Computed values

compound, space group, system, method, remark, bulk elastic modulus [GPa], expt.
FeRh2Pd, P4mm, -, PET-OMat-S (machine-learned potential), -, 170, -
TaNbW₂S₈, "Pm, No. 6", -, PET-OMAD-S (machine-learned potential), -, 33, -
SrSnNCl, "R3m, No. 160", -, PET-MAD-S 1.6 (machine-learned potential), -, 24, -
Al₅As₃Sb₂, "R3m, No. 160", -, MACE-MPA-0+D3(BJ) (machine-learned potential), -, 74, -
Ge₄S₅TeSe₂, "Cm, No. 8", -, PET-MAD-S 1.6 (machine-learned potential), -, 52, -
HfZr₃S₈, "Cmmm, No. 65", -, MACE-MPA-0 (machine-learned potential), doubtful: it relaxed to a cell whose proportions differ from the given one's by over 8%, 103, -
LaIrGe, "I4₁md, No. 109", at the lattice parameters of LaAlGe, DFT (r2SCAN), -, 96, -
Ni₃Cu₄, "C2/m, No. 12", -, MEAM (force field), -, 162, -
Co₃Fe, "Pm3̄m, No. 221", -, DFT (PBE), -, 203, -
CsCl-type CdAg, -, -, DFT (PBEsol), -, 98, -
Ti₂WMoAl₁₂, "I4/mmm, No. 139", -, PET-MAD-S 1.6 (machine-learned potential), -, 116, -
RbSrBr₂I, "P4/mmm, No. 123", -, PBE+D3(BJ), -, 17, -
Cr₂Te₃ (chromium(III) telluride), "R3̄, No. 148", -, PET-OMat-S (machine-learned potential), -, 34, -
TiAsCl, P3m1, -, DFT-LDA, -, 39, -
S (sulfur), "Cmmm, No. 65", -, DFT (r2SCAN), -, 92, "S (orthorhombic, Fddd): bulk modulus = 7.7 GPa"
SnSi₄C₅, "P3m1, No. 156", -, MACE-MPA-0+D3(BJ) (machine-learned potential), -, 197, -